DFT results

r²SCAN molecular dynamics predicts that the recoil ejection of GeH from the surface of Ge(111), with one H on each top Ge atom (kick along the outward normal to the group GeH as a whole, which has 3 Ge-Ge bonds to the surface and whose Ge lies 1.55 Å below the highest atom, 1.25 nm² cell at 0 K, one trajectory after a recoil of 7.214 eV) has a net rise of the GeH over the first 167.96 fs of 3.51 Å.
r²SCAN molecular dynamics predicts that the recoil ejection of GeH from the surface of (2×1)-reconstructed Si$_{0.5}$Ge$_{0.5}$(100) surface with every dimer atom capped by a single H (kick along the outward normal to the group GeH as a whole, which has 2 Ge-Ge and 1 Ge-Si bonds to the surface and whose Ge lies 1.45 Å below the highest atom, 1.22 nm² cell at 0 K, one trajectory after a recoil of 8.735 eV) has a net rise of the GeH over the first 10.65 fs of 0.500 Å, a net rise of the GeH over the first 22.46 fs of 1.01 Å, a net rise of the GeH over the first 36.44 fs of 1.51 Å, a net rise of the GeH over the first 52.53 fs of 2.00 Å, a net rise of the GeH over the first 72.01 fs of 2.53 Å and a net rise of the GeH over the first 93.03 fs of 3.02 Å.